formula & space group & system & method & strain perpendicular to the (001) plane [%] \\
\hline
tetragonal Sn5MgO6 & P4mm & (001)-plane biaxial strain: +0.8% & r2SCAN+D3(BJ) & -0.707 \\